Calculated properties

α-Al2O3 [R-3c], C on Al's site next to a vacancy of O, net spin 2 μB at charge -1 and 1 μB at charge -2 by HSE06 (remark: the same atoms are lower as another defect; it has rearranged away from the named sites; from an extrapolated curve; such barriers missed their lab check, and real ones can be far lower) → hole capture barrier Eb (classical, CCD, initial charge state q = -2) 1.48 eV